Calculated properties

rev-vdW-DF2//r2SCAN+rVV10 predicts that the reaction O-H* + HfCp2Cl2 → O-Hf(C5H5)2Cl* + HCl (HfCp2Cl2 = dichlorobis(cyclopentadienyl)hafnium) at a full inhibitor layer of bis(dimethylamino)dimethylsilane (bound by SiMe2(NMe2)2 + H* → SiC4H12N* + C2H7N; 1.7 per nm²) on amorphous HfO2 surface bearing 6.7 OH groups per nm² (1.19 nm² cell) (remark: not checked against measurements; one patch of a glass that a learned potential made) has a reaction energy (from the separated reactants to the separated products) of 1.46 eV.

harmonic transition-state theory on r2SCAN+rVV10//rev-vdW-DF2 predicts that the H-transfer step from adsorbed CH3CH(CH2)NCHCNC(CH2)CH2 to the Ni(111) surface, CH3CH(CH2)NCHCNC(CH2)CH2* → CH3CH(CH)NCHCNC(CH2)CH2* + H* (remark: the same calculation in rev-vdW-DF2 missed its lab check on barriers; its magnetic state may differ from rev-vdW-DF2's) has a log10 of the forward rate constant in s⁻¹ (200 °C) of 9.8, a log10 of the forward rate constant in s⁻¹ (300 °C) of 10.4, a log10 of the forward rate constant in s⁻¹ (400 °C) of 10.9 and a log10 of the backward rate constant in s⁻¹ (300 °C, per site at unit coverages) of 8.3.

ωB97X-D3(BJ) gives the gas-phase silylation Mo((CH3)3CN)2(N(CH3)2)2 + SiH4 → Mo((CH3)3CN)2(N(CH3)2)(SiH3) + HN(CH3)2 a Mo-N distance (reacting bond in the first reactant) of 1.96 Å, a Mo-N Mayer bond order (reacting bond in the first reactant) of 0.81, a Hirshfeld charge on the Mo in the first reactant of 0.76 e, a H-Si distance (reacting bond in the second reactant) of 1.48 Å and a H-Si Mayer bond order (reacting bond in the second reactant) of 0.96.

r2SCAN on r2SCAN+rVV10 geometries predicts that a free-standing (01-11) film of 6 cation layers cut from hexagonal (P-3m1) La2O3 (indexed on a 3.9 × 3.9 × 6.1 Å cell, 2×1 cell, with 1 H2O taken up on each face per 55 Å² cell) (remark: not checked against measurements; sensitive to the arrangement of H) has a magnitude of the difference between its faces' vacuum levels of 0.00 eV.